According to DFT-HSE06, the V_O + 2H defect close to the orthorhombic HfO2(100)/amorphous SiO2 interface (0.3 Å into the orthorhombic HfO2 from interface 1) (remark: one site in one model; includes a wider rearrangement of the stack; not checked against measurements) has a binding energy (positive if bound) relative to 2 separate atoms of interstitial H 6.4 Å into the amorphous SiO2 (Fermi level at mid-gap of orthorhombic HfO2) of 1.58 eV.